First-principles data

- a regular Al-O bond near the interface of Al2O3 on Si(001), 1.8 Å into the amorphous Al2O3 from interface 1, the upper (001) face of Si against Al2O3, total charge 0, reaction: Al-O + H2O → Al-OH + H-O: HSE06 + transition-state theory with a kT/h prefactor (remark: one path at one site in one model; an end point may not be fully relaxed; more than one step, with one saddle converged; not checked against measurements) common logarithm of the zero-point-corrected back-reaction rate in s⁻¹ at 125 °C 2.5, common logarithm of the zero-point-corrected back-reaction rate in s⁻¹ at 400 °C 7.0
- Si dangling bond back-bonded to three O atoms near the interface of SiO2 on Si0.75Ge0.25(110) strained to Si, 4.3 Å into the amorphous SiO2 from interface 2, total charge 0, reaction: Si-H + HCl → Si-Cl + H2: RPBE + transition-state theory with a kT/h prefactor (remark: one path at one site in one model; not checked against measurements) common logarithm of the zero-point-corrected back-reaction rate in s⁻¹ at 125 °C -18.9, common logarithm of the zero-point-corrected back-reaction rate in s⁻¹ at 400 °C -5.6
- Si3≡Si• dangling bond near the SiO2/Si(001) interface, model 3, 0.8 Å into the Si from interface 2, total charge 0, reaction: Si• + HCl → Si-Cl + H: RPBE + transition-state theory with a kT/h prefactor (remark: one path at one site in one model; the released atom ends up bonded, not free; may include a change elsewhere in the stack; not checked against measurements) common logarithm of the zero-point-corrected back-reaction rate in s⁻¹ at 125 °C 0.7, common logarithm of the zero-point-corrected back-reaction rate in s⁻¹ at 400 °C 5.9
- vacant N site near the boundary between SiO2 and GaN(1-100), 3.3 Å into the GaN from interface 1, total charge +1, reaction: the N vacancy + H2 → 2 H on its cations: r²SCAN + transition-state theory with a kT/h prefactor (remark: one path at one site in one model; not checked against measurements) common logarithm of the zero-point-corrected back-reaction rate in s⁻¹ at 125 °C -1.5, common logarithm of the zero-point-corrected back-reaction rate in s⁻¹ at 400 °C 4.6
- Ga dangling bond back-bonded to three As atoms near the HfO2/GaAs(110) interface, 1.0 Å into the GaAs from interface 2, the lower (110) face of GaAs against HfO2, total charge 0, reaction: Ga• + HCl → Ga-Cl + H: RPBE + transition-state theory with a kT/h prefactor (remark: one path at one site in one model; the released atom ends up bonded, not free; not checked against measurements) common logarithm of the zero-point-corrected back-reaction rate in s⁻¹ at 125 °C 1.0, common logarithm of the zero-point-corrected back-reaction rate in s⁻¹ at 400 °C 6.1
- interfacial Ge dangling bond (Si₂Ge back-bonds) at SiO2 on unstrained Si0.25Ge0.75(001), 0.9 Å into the Si0.25Ge0.75 from interface 1, total charge 0, reaction: Ge• + HF → Ge-F + H: LC-ωPBE + transition-state theory with a kT/h prefactor (remark: one path at one site in one model; the released atom ends up bonded, not free; an end point may not be fully relaxed; the products have a lower arrangement; not checked against measurements) common logarithm of the zero-point-corrected back-reaction rate in s⁻¹ at 125 °C -0.6, common logarithm of the zero-point-corrected back-reaction rate in s⁻¹ at 400 °C 5.2
- As dangling bond (back-bonded to two Ga) near the Al2O3/As-terminated GaAs(001) interface, 0.7 Å into the GaAs from interface 1, the upper As-terminated (001) face of GaAs against Al2O3, total charge +1, reaction: As-H + H in a bond of the channel → bare As + H2: r²SCAN + transition-state theory with a kT/h prefactor (remark: one path at one site in one model; the bonds that change differ from those named; only one step of a longer route, starting from an intermediate; a lower spin state wasn't relaxed; not checked against measurements) common logarithm of the zero-point-corrected back-reaction rate in s⁻¹ at 125 °C -0.2, common logarithm of the zero-point-corrected back-reaction rate in s⁻¹ at 400 °C 5.4
- three-Ga-backed N dangling-bond trap near the Al2SiO5-on-GaN(0001) interface, 1.1 Å into the GaN from interface 2, the N face, (000-1), of GaN against Al2SiO5, total charge +1, reaction: among the atoms of N-H + H on an anion, a step that breaks N-H and O-H and forms N-H and O-H: HSE06 + transition-state theory with a kT/h prefactor (remark: one path at one site in one model; a more direct path may be much lower; more than one step, with one saddle converged; not checked against measurements) common logarithm of the zero-point-corrected back-reaction rate in s⁻¹ at 125 °C -8.2, common logarithm of the zero-point-corrected back-reaction rate in s⁻¹ at 400 °C 0.6
- an O vacancy near the interface of monoclinic HfO2(001) on amorphous SiO2, 0.5 Å into the monoclinic HfO2 from interface 2, total charge +2, reaction: H in the O vacancy + H on a nearby anion → the vacancy + H2: HISS + transition-state theory with a kT/h prefactor (remark: one path at one site in one model; an end point may not be fully relaxed; more than one step, with one saddle converged; not checked against measurements) common logarithm of the zero-point-corrected back-reaction rate in s⁻¹ at 125 °C 1.8, common logarithm of the zero-point-corrected back-reaction rate in s⁻¹ at 400 °C 6.6
- N dangling bond (backed by two Si) near the interface of Si2N2O on Si(001), 3.2 Å into the amorphous Si2N2O from interface 2, total charge 0, reaction: N• + H2 → N-H + H: r²SCAN + transition-state theory with a kT/h prefactor (remark: one path at one site in one model; only one step of a longer route, starting from an intermediate; not checked against measurements) common logarithm of the zero-point-corrected back-reaction rate in s⁻¹ at 125 °C 5.4, common logarithm of the zero-point-corrected back-reaction rate in s⁻¹ at 400 °C 8.7
- Ga dangling bond with two Sb and one O back-bond near the Al2O3/Ga-terminated GaSb(001) interface, 0.2 Å into the GaSb from interface 1, the upper cation-terminated (001) face of GaSb against Al2O3, total charge 0, reaction: Ga• + H2O → Ga-OH + H: r²SCAN + transition-state theory with a kT/h prefactor (remark: one path at one site in one model; more than one step, with one saddle converged; the released atom ends up bonded, not free; the products have a lower arrangement; not checked against measurements) common logarithm of the zero-point-corrected back-reaction rate in s⁻¹ at 125 °C 2.4, common logarithm of the zero-point-corrected back-reaction rate in s⁻¹ at 400 °C 6.9